Computed values

At the GGA-PBEsol level, a (10-10) film of Y3PtZn3Si2 (about 12 Å thick (on the ordered crystal's own axes), with La for the outermost Y) shows a mean distance to the nearest neighbour of 2.682 Å, a height between the outermost atoms of 10.98 Å and a distance from a replaced site to the nearest atom of the rest of the film of 2.888 Å.

At the SevenNet-0 (machine-learned potential) level, the Co<sub>Ni</sub><sup>×</sup> defect in tetragonal Zr-Co-Ni compound Zr<sub>4</sub>CoNi [I422] (24-atom cell, from the pure elements) shows a defect formation energy of 0.11 eV.